Calculated properties

Task: estimate the PBEsol+DMFT result for Co3Cu (space group P4/mmm).
Answer: maximum long-time d-shell magnetic moment in the paramagnetic phase 0.935 μB, maximum short-time (τ = 0) d-shell moment 1.650 μB and quasiparticle mass enhancement 1/Z 2.530

Task: estimate the PBEsol+DMFT result for PtCo2Pd (space group P4mm).
Answer: maximum long-time d-shell magnetic moment in the paramagnetic phase 1.399 μB, maximum short-time (τ = 0) d-shell moment 1.830 μB and quasiparticle mass enhancement 1/Z 3.111

Q: What does PBEsol+DMFT give for Ta3Ti3Ge2Si (space group P-62m)?
A: The maximum long-time d-shell magnetic moment in the paramagnetic phase is 0.139 μB, the maximum short-time (τ = 0) d-shell moment is 1.618 μB and the quasiparticle mass enhancement 1/Z is 1.113.

Q: What does PBEsol+DMFT give for La2Ru2Zn (space group Immm)?
A: The maximum long-time d-shell magnetic moment in the paramagnetic phase is 0.155 μB, the maximum short-time (τ = 0) d-shell moment is 1.488 μB and the quasiparticle mass enhancement 1/Z is 1.210.

Task: estimate the PBEsol+DMFT result for Ti3Al (space group I4/mmm) (using the Ti3In cell parameters).
Answer: maximum long-time d-shell magnetic moment in the paramagnetic phase 0.247 μB, maximum short-time (τ = 0) d-shell moment 1.680 μB and quasiparticle mass enhancement 1/Z 1.251

Q: What does PBEsol+DMFT give for LaRhP (space group I4_1md)?
A: The maximum long-time d-shell magnetic moment in the paramagnetic phase is 0.078 μB, the maximum short-time (τ = 0) d-shell moment is 1.181 μB and the quasiparticle mass enhancement 1/Z is 1.063.

Task: estimate the PBEsol+DMFT result for Pd2AgAs (space group Fm-3m).
Answer: maximum long-time d-shell magnetic moment in the paramagnetic phase 0.016 μB, maximum short-time (τ = 0) d-shell moment 0.703 μB and quasiparticle mass enhancement 1/Z 1.030

Q: What does PBEsol+DMFT give for PdCuO2 (space group R-3m)?
A: The maximum long-time d-shell magnetic moment in the paramagnetic phase is 0.704 μB, the maximum short-time (τ = 0) d-shell moment is 1.126 μB and the quasiparticle mass enhancement 1/Z is 2.334.

Task: estimate the PBEsol+DMFT result for RhAu (space group P4/mmm).
Answer: maximum long-time d-shell magnetic moment in the paramagnetic phase 0.335 μB, maximum short-time (τ = 0) d-shell moment 1.286 μB and quasiparticle mass enhancement 1/Z 1.384

Task: estimate the PBEsol+DMFT result for W2Mo2Si7Ge (space group I4mm).
Answer: maximum long-time d-shell magnetic moment in the paramagnetic phase 0.000 μB, maximum short-time (τ = 0) d-shell moment 1.669 μB and quasiparticle mass enhancement 1/Z 1.030

Task: estimate the PBEsol+DMFT result for Ti2RuZn (space group P4/mmm).
Answer: maximum long-time d-shell magnetic moment in the paramagnetic phase 0.080 μB, maximum short-time (τ = 0) d-shell moment 1.644 μB and quasiparticle mass enhancement 1/Z 1.167

Task: estimate the PBEsol+DMFT result for TaMoS3Te (space group P3m1).
Answer: maximum long-time d-shell magnetic moment in the paramagnetic phase 0.077 μB, maximum short-time (τ = 0) d-shell moment 1.744 μB and quasiparticle mass enhancement 1/Z 1.008